Simulation summary

Crystal	Symmetry	System	Functional	Result
Pr$_{2}$AgSi$_{3}$ (praseodymium silver silicide)	Imm2, #44	-	r2SCAN, from the optical spectrum	plasma frequency ω$_{p}$ of the free electrons 3.51 eV
TlYS$_{2}$ (thallium yttrium sulfide)	R$\bar{3}$m, #166	carriers: electrons	a thermal average over PBEsol's bands (fitted to HSE06's, with spin-orbit coupling)	n-type conductivity effective mass from HSE06 bands 0.939 m0
Ba$_{2}$Al$_{6}$O$_{11}$ (barium aluminum oxide)	Pnnm, #58	-	PBE0	computed band gap E$_{g}$ 6.75 eV
BaBS$_{3}$	P2$_{1}$/c, #14	-	DFT (r2SCAN)	density 2.98 g/cm3; ΔE vs. competing phases 36 meV/atom; cohesive energy (E$_{coh}$) 4.71 eV atom⁻¹